Computed values

Formula & Symmetry & Case & Theory & Volume [Å³ per atom] \\
\hline
NbFeBiSrO$_6$ & R3, No. 146 & under biaxial strain of -2.25% in the (0001) plane & mBEEF & 13.2 \\